Relaxed structures from a DFT study of Y at the coincidence interface of Cu(111) with N-terminated TiN(111)

They can include metastable forms and reference structures, such as a clean host or a free molecule. Learned potentials proposed many of the starting structures, and made any amorphous part.

A slab (Cu83N36Ti27Y), relaxed in r2SCAN with the first 30 atoms held:
147
Lattice="7.5849 4.3791 0 -7.5849 4.3791 0 0 0 34.14" pbc="T T F"
Ti -0.851 1.46 12.562
Ti -3.37 2.925 12.562
Ti 1.687 2.925 12.562
Ti -5.908 4.39 12.562
Ti -0.851 4.39 12.562
Ti 4.206 4.39 12.562
Ti -3.38 5.839 12.562
Ti 1.677 5.839 12.562
Ti -0.842 7.304 12.562
N -5.062 2.925 13.506
N -0.005 2.925 13.506
N 5.052 2.925 13.506
N -0.005 0.006 13.638
N -2.534 1.465 13.649
N 2.523 1.465 13.649
N -2.534 4.385 13.638
N 2.523 4.385 13.638
N -0.005 5.844 13.649
Cu -1.256 0.756 15.253
Cu -2.558 2.927 15.253
Cu 2.499 2.927 15.253
Cu -6.316 5.093 15.253
Cu -3.784 5.134 15.253
Cu -1.259 5.093 15.253
Cu 1.273 5.135 15.253
Cu 3.798 5.093 15.253
Cu -0.029 7.306 15.253
Cu -5.062 2.925 15.401
Cu -0.005 2.925 15.401
Cu 5.052 2.925 15.401
Y 1.682 2.925 5.044
N 2.486 1.53 6.436
N 0.07 2.925 6.436
N 2.486 4.32 6.436
N 0.012 0.034 6.51
N -2.536 1.47 6.462
N -5.056 2.925 6.463
N 5.018 2.925 6.51
N -2.536 4.38 6.462
N 0.012 5.816 6.51
Ti -1.7 2.925 7.31
Ti -4.214 4.377 7.31
Ti 5.893 4.386 7.329
Ti -1.691 5.842 7.33
Ti 3.371 5.852 7.31
Ti 0.84 7.304 7.33
Ti 0.807 1.412 7.513
Ti 3.428 2.925 7.514
Ti 0.807 4.437 7.513
N -0.855 1.475 8.793
N -3.375 2.925 8.762
N 1.682 2.925 8.85
N -5.893 4.385 8.794
N -0.855 4.376 8.793
N 4.203 4.397 8.793
N -3.382 5.833 8.793
N 1.692 5.844 8.793
N -0.847 7.305 8.811
Ti 2.522 1.467 10.038
Ti -0.001 2.925 10.037
Ti 5.067 2.925 10.018
Ti -2.528 4.395 9.984
Ti 2.521 4.382 10.037
Ti 5.058 5.834 9.985
Ti -0.012 5.857 10.019
Ti 2.513 7.304 9.986
Ti -0.012 8.75 10.018
N 0.836 1.461 11.244
N -1.696 2.924 11.23
N 3.37 2.924 11.244
N -4.215 4.378 11.231
N 0.836 4.388 11.244
N 5.892 4.388 11.242
N -1.693 5.84 11.242
N 3.37 5.85 11.231
N 0.843 7.303 11.242
Cu -2.534 4.382 17.306
Cu 2.522 4.382 17.307
Cu 7.578 4.382 17.307
Cu -1.283 2.192 17.352
Cu 1.264 2.182 17.354
Cu 3.774 2.193 17.354
Cu -5.056 4.393 17.353
Cu 0.001 4.393 17.354
Cu 5.057 4.393 17.354
Cu -1.264 6.56 17.353
Cu 1.245 6.573 17.352
Cu 3.792 6.561 17.353
Cu -0.009 1.456 19.407
Cu 2.521 1.462 19.425
Cu -6.331 3.654 19.406
Cu -3.794 3.653 19.407
Cu -1.273 3.652 19.407
Cu 1.263 3.651 19.41
Cu 3.782 3.653 19.41
Cu 6.318 3.65 19.407
Cu -2.536 5.835 19.408
Cu -0.005 5.84 19.422
Cu 2.52 5.835 19.408
Cu 5.048 5.84 19.422
Cu 1.256 0.732 21.48
Cu -5.062 2.923 21.466
Cu -2.534 2.92 21.476
Cu -0.004 2.917 21.471
Cu 2.523 2.92 21.486
Cu 5.05 2.918 21.471
Cu -3.796 5.11 21.481
Cu -1.268 5.107 21.475
Cu 1.261 5.109 21.481
Cu 3.784 5.108 21.481
Cu 6.313 5.107 21.475
Cu -0.005 7.3 21.476
Cu -1.269 2.185 23.536
Cu -5.062 4.386 23.541
Cu -2.53 4.379 23.539
Cu 0.002 4.373 23.541
Cu 5.045 4.374 23.541
Cu 7.576 4.379 23.538
Cu -1.269 6.564 23.536
Cu 1.263 6.571 23.537
Cu 3.784 6.571 23.537
Cu 1.262 2.191 23.551
Cu 3.787 2.19 23.552
Cu 2.523 4.376 23.553
Cu 0.005 1.463 25.598
Cu 2.524 1.482 25.637
Cu -3.8 3.65 25.588
Cu -1.265 3.648 25.588
Cu 1.281 3.636 25.638
Cu 3.768 3.636 25.636
Cu 6.313 3.649 25.587
Cu -6.323 3.65 25.588
Cu -2.541 5.841 25.598
Cu -0.004 5.834 25.587
Cu 2.523 5.828 25.598
Cu 5.052 5.835 25.586
Cu -2.534 2.916 27.642
Cu -0.029 2.915 27.608
Cu -6.34 5.086 27.608
Cu -3.785 5.086 27.61
Cu -1.268 5.104 27.637
Cu 1.248 5.128 27.61
Cu 3.797 5.127 27.607
Cu 6.312 5.104 27.634
Cu -2.511 7.294 27.608
Cu -0.006 7.295 27.642
Cu 2.522 7.299 27.637
